Compound  Case  Functional  Remark  Result
amorphous mixed oxide of indium, gallium and zinc in the atomic proportions 2:2:1  Ga atom (bonded to 4 O at 1.80 to 1.90 Å), pristine structure from quench run 5  DFT-r2SCAN  such values missed their lab check; a learned potential made the glass  ⁷¹Ga quadrupolar coupling constant C_Q 27.7 MHz; electric field gradient asymmetry parameter 0.08
amorphous InGaZnO4 (cooled at 270 K/ps)  Ga atom (bonded to 4 O and 1 H; to 4 O without the defect; 1.57 Å from the defect) at an O vacancy holding one H (charge -1; as H on metal; the missing O was bonded to 2 In and 1 Ga; nearest metals Ga at 1.6 Å, In at 2.1 Å, In at 2.7 Å, Ga at 3.5 Å and Ga at 3.6 Å)  HSE06 on r²SCAN geometries  such values missed their lab check; a learned potential made the glass; it may ionize in a larger cell; metals trap two of the electrons, and in HSE06 such forms are almost never as stable as charge +1  ⁷¹Ga quadrupolar coupling constant C_Q 27.4 MHz
amorphous mixed oxide of indium, gallium and zinc in the atomic proportions 2:1:1  Ga atom (neighbours O at 1.78, 1.84 and 1.89 Å; H at 1.71 Å; nearest metal Zn at 2.98 Å; 1.71 Å from the defect) at an O vacancy holding one H (charge -1; as H on metal; the missing O was bonded to 1 In and 2 Ga; nearest metals Ga at 1.9 Å, In at 2.0 Å, Ga at 2.7 Å, Zn at 3.1 Å and Zn at 3.3 Å)  DFT-r2SCAN  such values missed their lab check; a learned potential made the glass; it may ionize in a larger cell; metals trap two of the electrons, and in HSE06 such forms are almost never as stable as charge +1  ⁷¹Ga quadrupolar coupling constant C_Q -23.3 MHz; electric field gradient asymmetry parameter 0.54
amorphous Ga$_{2}$O$_{3}$  Ga atom (bonded to 6 O; to 5 O without the defect; 3.56 Å from the defect) at interstitial H (charge -1; as a hydroxyl; nearest metals Ga at 2.4 Å, Ga at 2.4 Å, Ga at 2.8 Å, Ga at 3.2 Å and Ga at 3.4 Å)  LAK on r²SCAN geometries  such values missed their lab check; a learned potential made the glass; metals trap two of the electrons, and in HSE06 such forms are almost never as stable as charge +1; includes a lasting rearrangement of the glass  ⁷¹Ga quadrupolar coupling constant C_Q 6.8 MHz
amorphous Ga-Zn oxide (Ga:Zn = 1:1)  Ga atom (bonded to 4 O; 3.49 Å from the defect) at interstitial H (charge -1; as H on metal; nearest metals Zn at 1.6 Å, Zn at 1.9 Å, Ga at 2.2 Å, Ga at 3.0 Å and Ga at 3.1 Å)  HSE06 on r²SCAN geometries  such values missed their lab check; a learned potential made the glass; usually not the lowest form at this charge  ⁷¹Ga quadrupolar coupling constant C_Q -10.6 MHz
amorphous mixed oxide of indium, gallium and zinc in the atomic proportions 1:2:1  Ga atom (bonded to 4 O; 3.72 Å from the defect) at an O vacancy holding one H (charge +1; as H on metal; the missing O was bonded to 1 In, 1 Ga and 1 Zn; nearest metals Ga at 1.7 Å, Zn at 1.9 Å, In at 2.9 Å, Zn at 3.5 Å and Ga at 3.5 Å)  LAK on r²SCAN geometries  such values missed their lab check; a learned potential made the glass; includes a lasting rearrangement of the glass  ⁷¹Ga quadrupolar coupling constant C_Q -13.7 MHz
amorphous mixed oxide of indium, gallium and zinc in the atomic proportions 1:3:2  Ga atom (neighbours O at 1.90, 1.95, 1.98 and 2.03 Å; H at 1.69 Å; nearest metal Zn at 2.82 Å; 1.69 Å from the defect) at an O vacancy holding one H (charge -1; as H on metal; the missing O was bonded to 1 Ga and 3 Zn; nearest metals Ga at 1.6 Å, Zn at 1.6 Å, Ga at 2.0 Å, Ga at 3.2 Å and Ga at 3.3 Å)  LAK on r²SCAN geometries  such values missed their lab check; a learned potential made the glass; it may ionize in a larger cell; metals trap two of the electrons, and in HSE06 such forms are almost never as stable as charge +1  ⁷¹Ga quadrupolar coupling constant C_Q -20.3 MHz; electric field gradient asymmetry parameter 0.77
amorphous mixed oxide of indium, gallium and zinc in the atomic proportions 3:2:1  Ga atom (bonded to 4 O at 1.80 to 1.93 Å), pristine structure from quench run 1  HSE06 on r²SCAN geometries  such values missed their lab check; a learned potential made the glass  ⁷¹Ga quadrupolar coupling constant C_Q 27.3 MHz
a-Ga-Zn-O (cation ratio Ga:Zn = 2:1)  Ga atom (bonded to 4 O; 4.00 Å from the defect) at an O vacancy holding two H (charge 0; as two H on metals; the missing O was bonded to 3 Ga; nearest metals Ga at 1.6 Å, Ga at 2.2 Å, Ga at 3.1 Å, Zn at 3.2 Å and Ga at 3.3 Å)  HSE06 on r²SCAN geometries  such values missed their lab check; a learned potential made the glass  ⁷¹Ga quadrupolar coupling constant C_Q -15.7 MHz
a-Ga-Zn-O (cation ratio Ga:Zn = 5:1)  Ga atom (bonded to 4 O; to 5 O without the defect; 2.30 Å from the defect) at interstitial H (charge +1; as a hydroxyl; nearest metals Ga at 2.3 Å, Ga at 2.4 Å, Ga at 2.5 Å, Ga at 2.5 Å and Ga at 3.1 Å)  DFT-r2SCAN  such values missed their lab check; a learned potential made the glass  ⁷¹Ga quadrupolar coupling constant C_Q -20.2 MHz; electric field gradient asymmetry parameter 0.77
a-In-Ga-O (cation ratio In:Ga = 3:1)  Ga atom (neighbours O at 1.88, 1.92, 1.94 and 2.11 Å; H at 1.67 Å; nearest metal In at 3.00 Å; 1.67 Å from the defect) at an O vacancy holding one H (charge -1; as H on metal; the missing O was bonded to 3 In and 1 Ga; nearest metals In at 2.0 Å, Ga at 2.1 Å, In at 2.5 Å, In at 3.3 Å and In at 3.6 Å)  HSE06 on r²SCAN geometries  such values missed their lab check; a learned potential made the glass; it may ionize in a larger cell; metals trap two of the electrons, and in HSE06 such forms are almost never as stable as charge +1; includes a lasting rearrangement of the glass  ⁷¹Ga quadrupolar coupling constant C_Q -16.6 MHz; electric field gradient asymmetry parameter 0.76
amorphous mixed oxide of indium, gallium and zinc in the atomic proportions 5:1:3  Ga atom (bonded to 4 O; 3.47 Å from the defect) at interstitial H (charge +1; as a hydroxyl; nearest metals Ga at 2.4 Å, Zn at 2.5 Å, Zn at 2.6 Å, Zn at 3.1 Å and Ga at 3.2 Å)  LAK on r²SCAN geometries  such values missed their lab check; a learned potential made the glass; includes a lasting rearrangement of the glass  ⁷¹Ga quadrupolar coupling constant C_Q 19.1 MHz
amorphous mixed oxide of indium, gallium and zinc in the atomic proportions 4:1:1  Ga atom (neighbours O at 1.83, 1.84 and 1.91 Å; H at 1.57 Å; nearest metal Ga at 2.98 Å; 1.57 Å from the defect) at an O vacancy holding one H (charge -1; as H on metal; the missing O was bonded to 2 In and 1 Ga; nearest metals In at 1.7 Å, In at 1.8 Å, In at 2.1 Å, In at 3.0 Å and In at 3.6 Å)  LAK on r²SCAN geometries  such values missed their lab check; a learned potential made the glass; it may ionize in a larger cell; metals trap two of the electrons, and in HSE06 such forms are almost never as stable as charge +1  ⁷¹Ga quadrupolar coupling constant C_Q 18.9 MHz; electric field gradient asymmetry parameter 0.78
a-In-Ga-O (cation ratio In:Ga = 1:5)  Ga atom (with a share of the trapped electrons; neighbours O at 1.84, 1.87 and 1.93 Å; nearest metal Ga at 2.43 Å; 4.58 Å from the defect) at an O vacancy holding one H (charge -1; as H on metal; the missing O was bonded to 3 Ga; nearest metals Ga at 1.9 Å, Ga at 2.0 Å, Ga at 2.6 Å, Ga at 3.2 Å and Ga at 3.4 Å)  HSE06 on r²SCAN geometries  such values missed their lab check; a learned potential made the glass; metals trap two of the electrons, and in HSE06 such forms are almost never as stable as charge +1  ⁷¹Ga quadrupolar coupling constant C_Q 21.6 MHz; electric field gradient asymmetry parameter 0.62
amorphous In-Ga-Zn oxide (In:Ga:Zn = 4:2:3)  Ga atom (bonded to 5 O; 3.31 Å from the defect) at an O vacancy holding one H (charge -1; as H on metal; the missing O was bonded to 2 In and 2 Zn; nearest metals In at 2.1 Å, Zn at 2.2 Å, Zn at 2.3 Å, In at 2.4 Å and In at 2.8 Å)  HSE06 on r²SCAN geometries  such values missed their lab check; a learned potential made the glass; it may ionize in a larger cell; metals trap two of the electrons, and in HSE06 such forms are almost never as stable as charge +1  ⁷¹Ga quadrupolar coupling constant C_Q 16.2 MHz
amorphous mixed oxide of indium, gallium and zinc in the atomic proportions 2:3:1  Ga atom (bonded to 5 O; 2.51 Å from the defect) at an O vacancy holding two H (charge +2; as one H on metal and a hydroxyl; the missing O was bonded to 1 In and 2 Ga; nearest metals Ga at 2.0 Å, In at 2.0 Å, Ga at 2.5 Å, Zn at 3.5 Å and Ga at 3.5 Å)  LAK on r²SCAN geometries  such values missed their lab check; a learned potential made the glass  ⁷¹Ga quadrupolar coupling constant C_Q -10.2 MHz